Calculations on triclinic Na2Zn(SeO4)2·2H2O (No. 2) with r2SCAN meta-GGA yield a F_vib(50 K) of 120 meV/atom, a F_vib(100 K) of 119 meV/atom, a F_vib(200 K) of 109 meV/atom, a F_vib(298 K) of 93 meV/atom, a F_vib(600 K) of 14 meV/atom and a F_vib(1000 K) of -140 meV/atom.